DFT-HSE06 gives SnGaLiS4 (space group I-4) a calculated minimum vertical band gap of 3.372 eV and a m_h* (harmonic average over directions) of 0.756 m_0.
HISS predicts that D022 Pd3V (space group I4/mmm) ((001) plane strained biaxially by -2%) has an average DOS within approximately ±0.2 eV of the Fermi level of 0.330 states/eV per atom, a spin polarization near the Fermi level of -18.14 % and a highest spin moment of any atom of 2.409 μB.